compound  space group  case  theory  remark  result
single Cu adatom on Mo(110) with Ni in a quarter of its top layer  -  -  r2SCAN+rVV10  the program warned about an electronic state; the added element's arrangement is assumed  shortest interatomic distance to Mo at the top of the lowest hopping barrier 2.46 Å; adatom height at the transition state of the easiest hop, relative to the clean surface's outermost atom 2.00 Å; Bader charge at the transition state of the lowest-barrier hop -0.25 e; magnitude of the Hirshfeld atomic spin population N↑ − N↓ of the adatom at the easiest hop's saddle point 0.00 Bohr magnetons
clean (110) surface of tungsten  -  reaction HfCl4 → HfCl3* + Cl* at a full inhibitor layer of methanethiol (bound by MeSH → CH3S* + ½ H2; 8.1 per nm²), less one molecule per cell,, cell footprint 1.48 nm²  r2SCAN+rVV10  an unconfirmed saddle; other bonds change too; the inhibitors move aside, over an unknown barrier; the reference layer relaxed to a lower form  reacting Hf-Cl distance at the transition state 3.68 Å; reacting Cl-W distance at the transition state 2.56 Å
initially uncovered monoclinic-phase HfO2 (-111) facet following adsorption of 10.7 HF per square nanometre  -  removal of one surface atom as HfF4(g), simulation cell with a 1.31 nm² cross-section parallel to the surface  HSE06//r2SCAN+rVV10  not checked against measurements; a rebuilt layer, which a real surface needn't reach; an upper bound  energy of removal at the most favourable site found, using surface ligands where any are needed 2.27 eV
reactant complex of the gas-phase protolysis WOCl4 + (CH3)3CNH2 → WO((CH3)3CNH)Cl3 + HCl  -  multiplicity: singlet  PW6B95-D3(BJ)//ωB97X-D3(BJ)  not checked against measurements  ΔH(298 K) relative to separated reactants -99.3 kJ/mol
low-density a-InGaZnO4 (ρ = 5.24 g/cm³)  -  Zn atom (neighbours O at 1.97, 1.98, 2.11 and 2.31 Å; H at 1.74 Å; nearest metal Ga at 2.78 Å; 1.74 Å from the defect) at an O vacancy holding one H (charge +1; as H on metal; the missing O was bonded to 1 In and 2 Zn; nearest metals Zn at 1.8 Å, In at 2.2 Å, Zn at 2.9 Å, Ga at 3.1 Å and Ga at 3.2 Å)  HSE06 on r2SCAN geometries  such values missed their lab check; a learned potential made the glass  C_Q(⁶⁷Zn) 20.5 MHz; electric-field-gradient (EFG) asymmetry η 0.41
a-In–Ga–Zn–O with cation ratio In:Ga:Zn = 10:1:1  -  O atom (neighbours Ga at 1.92 Å (which has 5 O), In at 2.05 Å (5 O), In at 2.13 Å (5 O)), quenched structure 2, no defects, broadening of 1 eV, energy axis shifted so the ZnO peak matches experiment  LAK with a full core hole on r2SCAN geometries  such values missed their lab check; a learned potential made the glass  O K-edge absorption onset at a cross section of 0.25 Mb 531.48 eV; O K-edge absorption centroid position in the 528–548 eV window 538.57 eV; position of the 1st of 4 absorption peaks at the O K edge 534.0 eV; photon energy of O K-edge absorption peak 2 of 4 536.9 eV; E_peak (O K-edge absorption, peak 3 of 4) 540.5 eV; O K-edge XANES peak energy (peak 4 of 4) 546.1 eV
2×1 reconstruction of the clean Si(001) surface  -  neutral Pb atom on Si's site, cell cross-section 2.36 nm² parallel to the surface  RPBE//r2SCAN+rVV10  r2SCAN+rVV10 missed its lab check  E_seg, 9th → 1st (outermost) layer (negative if favorable) -1.92 eV; segregation energy from layer 9 to layer 2, negative if favorable -0.61 eV; third-layer segregation energy between the dimer rows, referenced to the ninth layer, negative if favourable -0.44 eV; segregation energy from the ninth to the third atomic layer (under a dimer row), negative if favourable -0.26 eV; ΔE(9→4) between dimer rows, negative when favorable -0.33 eV; E_seg, 9th → 4th layer, under a dimer row (negative if favorable) 0.03 eV
dissociation of adsorbed C2H4 into 2 adsorbed CH2 on the Si-terminated Mo5Si3(110) surface  -  -  rev-vdW-DF2  not checked against measurements  reaction energy relative to isolated adsorbed species, without coadsorbate interactions 0.33 eV
2H-MoTe2  P63/mmc  Si on Te's site  DD-RSH-CAM  a lower state may be missing  minimum stable charge q_min -1 e
bare TiN(100)  -  reaction [C2H3O2]* + MoCp2H2 → H* + [C2H3O2]MoH(C5H5)2* (MoCp2H2 = bis(cyclopentadienyl)dihydridomolybdenum) at a full inhibitor layer of acetic acid (bound by AcOH → C2H3O2* + ½ H2; 5.6 per nm²), 1.78 nm² cell  optB88-vdW//r2SCAN+rVV10  not checked against measurements  reaction energy before product desorption, relative to the separated reactants 1.50 eV
AlMe3 adsorbed on bare Ni(111)  -  coverage 1.20 per nm², intact  r2SCAN+rVV10  this method missed its lab check; counts from the monomer, though the vapour can be largely dimers; at best metastable, as a reacted form is lower in r2SCAN+rVV10  electronic adsorption energy ΔE_ads, exothermic negative -1.70 eV
clean (111) surface of copper  -  reaction [C5H9O2]* + HfCp(NMe2)3 → NMe2* + [C5H9O2]Hf(C5H5)(NMe2)2* (HfCp(NMe2)3 = (cyclopentadienyl)tris(dimethylamido)hafnium) at a full inhibitor layer of pivalic acid (bound by tBuCOOH → C5H9O2* + ½ H2; 3.4 per nm²), in-plane cell area 1.48 nm², pressure of the gas 10 Pa  transition-state theory on rev-vdW-DF2//r2SCAN+rVV10  not checked against measurements; a higher saddle may lie on the way; a surface atom is drawn up, over an unknown barrier; an unconfirmed saddle; with estimated vibrations  lg(r_net / s⁻¹) per site, competing pathways excluded, T = 150 °C -26.1; lg(r_net / s⁻¹) per site, competing pathways excluded, T = 250 °C -21.6; lg(r_net / s⁻¹) per site, competing pathways excluded, T = 350 °C -18.5